{"formula": "tetragonal Fe1 Ni1 Pt6", "sg": "No. 139", "xc": "v2-sregTM", "electronic DOS in a window of about ±0.2 eV centered on the Fermi energy [states/eV per atom]": 0.753, "spin polarisation in the vicinity of the Fermi level [%]": -21.37, "maximum atom-resolved spin moment [μ_B]": 3.239}
{"formula": "orthorhombic B4 Co1 Cu1 Fe2", "sg": "No. 44", "xc": "DFT (r2SCAN)", "electronic DOS in a window of about ±0.2 eV centered on the Fermi energy [states/eV per atom]": 0.414, "spin polarisation in the vicinity of the Fermi level [%]": -21.17, "maximum atom-resolved spin moment [μ_B]": 1.242}
{"formula": "monoclinic Ge3 Ir2 Ni2 Si1", "sg": "No. 6", "case": "under biaxial strain of +3% in the (010) plane, other dimensions fixed", "xc": "DFT-LDA", "electronic DOS in a window of about ±0.2 eV centered on the Fermi energy [states/eV per atom]": 0.343, "strain energy [meV/atom]": 32.71, "half-trace of the in-plane stress tensor (compression negative) [GPa]": 11.39}
{"formula": "monoclinic Cd1 Ge1 N1 Sr2", "sg": "No. 11", "case": "(001) biaxial strain, ε = -2%", "xc": "r2SCAN+D3(BJ)", "electronic DOS in a window of about ±0.2 eV centered on the Fermi energy [states/eV per atom]": 0.417, "half-trace of the in-plane stress tensor (compression negative) [GPa]": -2.230}
{"formula": "Hf2ZrTiN4", "sg": "Pmmm", "xc": "optB86b-vdW", "electronic DOS in a window of about ±0.2 eV centered on the Fermi energy [states/eV per atom]": 0.370}
{"formula": "alpha-TiAu", "xc": "DFT (PBEsol)", "electronic DOS in a window of about ±0.2 eV centered on the Fermi energy [states/eV per atom]": 0.512, "average band velocity magnitude at E_F [10⁵ m/s]": 4.016}
{"formula": "orthorhombic Al4 As1 N2 Sb1", "sg": "No. 25", "case": "(100) biaxial strain, ε = +1%", "xc": "r2SCAN-L", "electronic DOS in a window of about ±0.2 eV centered on the Fermi energy [states/eV per atom]": 0.199}
{"formula": "Zn2SeTe", "sg": "Pmmn", "xc": "DFT (r2SCAN)", "electronic DOS in a window of about ±0.2 eV centered on the Fermi energy [states/eV per atom]": 0.246}
{"formula": "tetragonal Al1 Au1 Cu2", "sg": "No. 123", "xc": "LAK", "electronic DOS in a window of about ±0.2 eV centered on the Fermi energy [states/eV per atom]": 0.282, "average band velocity magnitude at E_F [10⁵ m/s]": 11.15}
{"formula": "orthorhombic ordered Ta₀.₅Nb₀.₅Mo", "sg": "No. 47", "xc": "rSCAN", "electronic DOS in a window of about ±0.2 eV centered on the Fermi energy [states/eV per atom]": 0.660, "average band velocity magnitude at E_F [10⁵ m/s]": 6.950}
{"formula": "rhombohedral F6 Rh1 Zn1", "sg": "No. 148", "xc": "DFT (PBEsol)", "electronic DOS in a window of about ±0.2 eV centered on the Fermi energy [states/eV per atom]": 0.822, "spin polarisation in the vicinity of the Fermi level [%]": -95.44, "maximum atom-resolved spin moment [μ_B]": 0.516}
{"formula": "trigonal S6 Sn2 Ti1", "sg": "No. 162", "xc": "LDA (VWN)", "electronic DOS in a window of about ±0.2 eV centered on the Fermi energy [states/eV per atom]": 0.150}
{"formula": "cubic Gd1 In1 Ni4", "sg": "No. 216", "xc": "DFT (r2SCAN)", "electronic DOS in a window of about ±0.2 eV centered on the Fermi energy [states/eV per atom]": 0.654, "spin polarisation in the vicinity of the Fermi level [%]": 15.40, "maximum atom-resolved spin moment [μ_B]": 6.830}
{"formula": "tetragonal Al2 Ni1 Pt2 Ru3", "sg": "No. 123", "xc": "vdW-DF3-opt1", "electronic DOS in a window of about ±0.2 eV centered on the Fermi energy [states/eV per atom]": 0.925}
{"formula": "orthorhombic B3 Zr2", "sg": "No. 63", "case": "+2% [001] uniaxial strain, lateral dimensions fixed", "xc": "hybrid DFT (HSE06)", "electronic DOS in a window of about ±0.2 eV centered on the Fermi energy [states/eV per atom]": 0.245, "strain energy [meV/atom]": 7.103, "axial stress under uniaxial loading (tensile positive) [GPa]": 9.935}
{"formula": "rhombohedral Ag1 In1 Se1 Te1", "sg": "No. 160", "case": "(0001) biaxial strain, ε = -1.2%", "xc": "LAK", "electronic DOS in a window of about ±0.2 eV centered on the Fermi energy [states/eV per atom]": 0.230, "average band velocity magnitude at E_F [10⁵ m/s]": 3.125}
{"formula": "rhombohedral P2 Sc1 Zr1", "sg": "No. 166", "xc": "LDA (VWN)", "electronic DOS in a window of about ±0.2 eV centered on the Fermi energy [states/eV per atom]": 0.401, "average band velocity magnitude at E_F [10⁵ m/s]": 5.974}
{"formula": "CrFe2Rh", "sg": "I4/mmm", "xc": "DFT (r2SCAN)", "remark": "doubtful", "electronic DOS in a window of about ±0.2 eV centered on the Fermi energy [states/eV per atom]": 0.759, "average band velocity magnitude at E_F [10⁵ m/s]": 3.690, "spin polarisation in the vicinity of the Fermi level [%]": -57.86, "G_H [GPa]": 75.01, "Hill Young's modulus E_H [GPa]": 195.2, "C11 [GPa]": 211.8}
{"formula": "tetragonal Au1 Ir2 Zr1", "sg": "No. 123", "case": "uniaxial strain ∥ [001]: -2%", "xc": "revTPSS", "electronic DOS in a window of about ±0.2 eV centered on the Fermi energy [states/eV per atom]": 0.727, "average band velocity magnitude at E_F [10⁵ m/s]": 3.523}
{"formula": "AgCd", "sg": "Pm-3m", "case": "+1.5% biaxial strain in the (001) plane", "xc": "SCAN", "electronic DOS in a window of about ±0.2 eV centered on the Fermi energy [states/eV per atom]": 0.244, "average band velocity magnitude at E_F [10⁵ m/s]": 15.79, "half-trace of the in-plane stress tensor (compression negative) [GPa]": -0.349}
{"formula": "trigonal Al2 Au3 Pd1 Zr2", "sg": "No. 156", "xc": "DFT-LDA", "electronic DOS in a window of about ±0.2 eV centered on the Fermi energy [states/eV per atom]": 0.533}
{"formula": "trigonal In2 Ni2 Pd1", "sg": "No. 156", "case": "lattice fixed to that of Ni₂CuIn₂", "xc": "r2SCAN-L", "electronic DOS in a window of about ±0.2 eV centered on the Fermi energy [states/eV per atom]": 0.546}
{"formula": "tetragonal Al3 Fe2 Ni1", "sg": "No. 123", "xc": "TM", "electronic DOS in a window of about ±0.2 eV centered on the Fermi energy [states/eV per atom]": 0.774, "spin polarisation in the vicinity of the Fermi level [%]": -58.72, "maximum atom-resolved spin moment [μ_B]": 0.456}
{"formula": "monoclinic As1 S4 Sc4", "sg": "No. 12", "xc": "hybrid DFT (HSE06)", "electronic DOS in a window of about ±0.2 eV centered on the Fermi energy [states/eV per atom]": 0.214}
{"formula": "Bi3S4", "sg": "R-3m", "xc": "r2SCAN+rVV10", "electronic DOS in a window of about ±0.2 eV centered on the Fermi energy [states/eV per atom]": 0.334, "C11 [GPa]": 51.97, "C12 [GPa]": 75.07, "C13 [GPa]": 27.02, "C33 [GPa]": 35.02, "C44 [GPa]": 17.99}
{"formula": "orthorhombic Ni1 Pt2 Ta1", "sg": "No. 59", "xc": "hybrid DFT (HSE06)", "electronic DOS in a window of about ±0.2 eV centered on the Fermi energy [states/eV per atom]": 0.343, "G_H [GPa]": 99.10, "Hill Young's modulus E_H [GPa]": 265.3, "ν (Hill average)": 0.339, "polycrystalline longitudinal sound velocity [km/s]": 4.725, "shear sound speed (polycrystalline) [km/s]": 2.334}
{"formula": "cubic Hf1 Ir7", "sg": "No. 225", "xc": "DFT-LDA", "electronic DOS in a window of about ±0.2 eV centered on the Fermi energy [states/eV per atom]": 0.710}
{"formula": "orthorhombic La4 Sb1 Te3", "sg": "No. 65", "xc": "hybrid DFT (HSE06)", "electronic DOS in a window of about ±0.2 eV centered on the Fermi energy [states/eV per atom]": 0.445}
{"formula": "tetragonal Lu1 Pb1", "sg": "No. 141", "xc": "hybrid DFT (HSE06)", "electronic DOS in a window of about ±0.2 eV centered on the Fermi energy [states/eV per atom]": 0.253, "average band velocity magnitude at E_F [10⁵ m/s]": 5.995}
{"formula": "tetragonal Ag4 Al1 Cu3", "sg": "No. 139", "case": "uniaxial strain ∥ [001]: +2.4%", "xc": "DFT (r2SCAN)", "electronic DOS in a window of about ±0.2 eV centered on the Fermi energy [states/eV per atom]": 0.275, "strain energy [meV/atom]": 1.692, "axial stress under uniaxial loading (tensile positive) [GPa]": 1.320}
{"formula": "orthorhombic Ag1 Mo1 Pd4", "sg": "No. 47", "case": "(010) biaxial strain, ε = +2.4%", "xc": "DFT (PBEsol)", "electronic DOS in a window of about ±0.2 eV centered on the Fermi energy [states/eV per atom]": 0.584, "strain energy [meV/atom]": 11.19, "half-trace of the in-plane stress tensor (compression negative) [GPa]": 4.796}
{"formula": "tetragonal Cu1 Mo7", "sg": "No. 139", "xc": "TM", "electronic DOS in a window of about ±0.2 eV centered on the Fermi energy [states/eV per atom]": 0.907}